Computed values

crystal  system  theory  remark  result
α-cristobalite SiO₂(101) with a single-silanol surface concentration of 4.9 × 10¹⁴ cm⁻²  reaction Ga-O-H* + ZnEt2 → Ga-O-ZnEt* + C2H6 (next cycle's ligand exchange; following O-H* + GaMe3 → O-GaMe2* + CH4 and then O-GaMe2* + H2O → O-GaMe(OH)* + CH4 and then O-GaMe(OH)* + H2O → O-Ga(OH)2* + CH4; the grafted Ga is bonded to one O and one OH of the surface), cell area 1.63 nm²  transition-state theory on rev-vdW-DF2//r2SCAN+rVV10  r2SCAN+rVV10 missed its lab check on barriers; the starting surface has a lower form  log10 of the rate constant (s⁻¹) for reaction from the adsorbed state at 300 °C 6.6; log10 of the rate constant (s⁻¹) for reaction from the adsorbed state at 400 °C 7.5
bare α-Al2O3(0001)  reaction SiCl3* → SiCl2* + Cl* (further dissociation; following Si2Cl6 → SiCl3* + SiCl3*; the grafted Si is bonded to one O of the surface; SiCl3 = trichlorosilyl), 1.37 nm² cell  transition-state theory on HSE06-D3(BJ)//r2SCAN+rVV10  not checked against measurements  log10 k_IS→TS (k in s⁻¹, IS = start of the path) at 100 °C 11.0; log10 k_IS→TS (k in s⁻¹, IS = start of the path) at 200 °C 11.4; log10 k_IS→TS (k in s⁻¹, IS = start of the path) at 300 °C 11.6; log10 k_IS→TS (k in s⁻¹, IS = start of the path) at 400 °C 11.8